Calculated properties

At the r²SCAN+rVV10 level, a free-standing (111) film of 8 cation layers cut from monoclinic (P21/c) Hf0.5Zr0.5O2 (Hf and Zr in alternate planes, with 4 × (O replaced by 2 F) on each face per 49 Å² cell) (remark: not checked against measurements) shows a surface energy (mean of both faces, relative to the crystal and free HF and H2O at 0 K) of -0.79 J/m², an energy relative to the bulk monoclinic (P21/c) phase and free HF and H2O at 0 K of -151.7 meV per cation, an energy change from the bare film (per O replaced by 2 F, taking up HF and giving off H2O, negative if favorable) of -1.864 eV, a magnitude of the difference between its faces' vacuum levels of 0.03 eV and a change in ionisation energy from the bare film (from the bulk band edge, mean of both faces) of 2.56 eV. At the one-shot HSE06 on r²SCAN+rVV10 orbitals and geometries level, a substrate-free ZrO2 film 6 cation layers thick, cut parallel to the (010) plane of the monoclinic P21/c crystal (NH3 uptake: 2 per 27 Å² per face) (remark: not checked against measurements) shows a surface energy (mean of both faces, relative to the crystal and free NH3 at 0 K) of 0.76 J/m², an energy relative to the bulk monoclinic (P21/c) phase and free NH3 at 0 K of 213.1 meV per cation and an energy change from the bare film (per NH3 taken up, negative if favorable) of -0.444 eV. According to one-shot HSE06 on r²SCAN+rVV10 orbitals and geometries, a substrate-free HfO2 film 8 cation layers thick, cut parallel to the (011) plane of the monoclinic P21/c crystal (H2O uptake: 5 per 37 Å² per face) (remark: the same calculation in r2SCAN+rVV10 missed its lab check) has a surface energy (mean of both faces, relative to the crystal and free H2O at 0 K) of -0.61 J/m² and an energy change from the bare film (per H2O taken up, negative if favorable) of -1.036 eV. At the RPBE on rescaled PBEsol geometries level, the (153) face of CoSi2 (fluorite-type, no reconstruction, stepped surface with (111) terraces ending in a full Si-Co-Si layer, edge termination ranked third in stability by PBEsol at the midpoint of the chemical potential range, minimum coordination number 4 (on Co), Si-deficient by 1 atom per period with respect to the crystal and its terraces) (remark: not checked against measurements) shows a surface energy (chemical potentials midway between the pure elements' limits) of 1.83 J/m². According to r²SCAN on r²SCAN+rVV10 geometries, a free-standing (100) film of 6 cation layers cut from rutile (P42/mnm) TiO2 (at -2% biaxial strain, bare) (remark: not checked against measurements) has a surface energy (mean of both faces, relative to the equally strained crystal) of 0.95 J/m² and a magnitude of the difference between its faces' vacuum levels of 0.01 eV. According to r²SCAN+rVV10, a wurtzite ZnO (10-10) slab model (space group P63mc, 6 cation layers, no substrate) (double-sided adsorption, 2 NH3 per side per (2×1) cell of 34 Å²) (remark: not checked against measurements) has a surface energy (mean of both faces, relative to the crystal and free NH3 at 0 K) of 0.17 J/m², an energy relative to the bulk wurtzite (P63mc) phase and free NH3 at 0 K of 29.5 meV per cation and an energy change from the bare film (per NH3 taken up, negative if favorable) of -1.178 eV. At the PBEsol on r²SCAN+rVV10 geometries level, a β-Ga2O3 film (C2/m phase, (100) orientation, free-standing, 2 cation layers) (hkl relative to a 12.2 Å × 3.0 Å × 5.8 Å cell, unpassivated) (remark: not checked against measurements) shows a surface energy (mean of both faces) of 0.55 J/m², an energy relative to the bulk β (C2/m) phase of 301.8 meV per cation and a magnitude of the difference between its faces' vacuum levels of 0.00 eV.